Calculations on Ga2Te3 (gallium sesquitelluride) [Cc] with r2SCANh yield a high-frequency relative permittivity of 8.81, a minimum optical phonon frequency at q = 0 of 41 cm-1 and an ω_max(Γ) with LO–TO splitting of 245 cm-1. Calculations on scheelite-type silver(I) perrhenate with DFT-r2SCAN yield a high-frequency relative permittivity of 4.28, a minimum optical phonon frequency at q = 0 of 65 cm-1, an ω_max(Γ) with LO–TO splitting of 958 cm-1, a lowest IR-active phonon frequency of 80 cm-1 and a birefringence Δn at zero frequency of 0.2. Calculations on Gd2InSbO7 [Imma] with HSE06, on the structure from r2SCAN yield a high-frequency relative permittivity of 3.94. With HSE06, on the structure from r2SCAN+U, we obtain for Sr2MnTiO5 [Ima2] a high-frequency relative permittivity of 4.31. Calculations on Ba8Ti3Nb4O24 [P3m1] with r2SCANh yield a high-frequency relative permittivity of 4.60, a minimum optical phonon frequency at q = 0 of -119 cm-1 and an ω_max(Γ) with LO–TO splitting of 877 cm-1. Calculations on Al3CrO6 [R3] with HSE06, on the structure from r2SCAN+U yield a high-frequency relative permittivity of 3.54. With B3LYP, we obtain for InGaO3 II a high-frequency relative permittivity of 3.94, a minimum optical phonon frequency at q = 0 of 85 cm-1 and an ω_max(Γ) with LO–TO splitting of 657 cm-1. With HSE06, on the structure from r2SCAN+U, we obtain for Rh2O3(II)-type Fe2O3 [Pbcn] a high-frequency relative permittivity of 6.39. As measured, Fe2O3 (α, R-3c) has an electronic permittivity of 7 (in the basal plane, 298 K, infrared-active phonon modes). With HSE06, on the structure from r2SCAN+U, we obtain for Ca2Ni(OH)6 [P21/c] a high-frequency relative permittivity of 2.92. Calculations on MgSiAsP [I212121] with DFT-r2SCAN yield a high-frequency relative permittivity of 8.19. With DFT-r2SCAN, we obtain for CaYO(BO3) [Pnma] a high-frequency relative permittivity of 3.14, a minimum optical phonon frequency at q = 0 of 71 cm-1 and an ω_max(Γ) with LO–TO splitting of 1364 cm-1. With r2SCAN0, we obtain for double perovskite strontium aluminum tantalate a high-frequency relative permittivity of 3.69, a minimum optical phonon frequency at q = 0 of 65 cm-1 and an ω_max(Γ) with LO–TO splitting of 901 cm-1.